Ga2CS [R3m], neutral Ga interstitial, 28-atom cell, from the pure elements by DFT (PBEsol) -> defect formation energy 3.8 eV
SiC3 [Cm] by DFT-LDA (remark: doubtful: it includes the strain energy of another functional's geometry) -> mixing enthalpy (reference states: Si and C, both in space group C2/m) 510.8 meV atom⁻¹